DFT results

Si-I, Sn_Si-V_Si, charge -1, spin 1/2, about C2h symmetry, nucleus: Si with 4 Si at 2.35 to 2.36 Å, 3.89 Å from the atom with the most spin, mean of 4 alike | DD-PBE0 on HSE06 geometries (remark: sensitive to the k-mesh; the isotropic part lacks core polarization) | isotropic hyperfine interaction with the ²⁹Si nucleus -7.80 MHz | anisotropic ²⁹Si hyperfine constant b (A∥ = a + 2b) -2.23 MHz